Computed values

[DFT (PBEsol)] CuNaK4Sb2 (R-3m) (remark: doubtful: the cell and its end members may not have kept one structure): mixing enthalpy with respect to R-3m K5CuSb2 and R-3m Na5CuSb2 = 36.06 meV per atom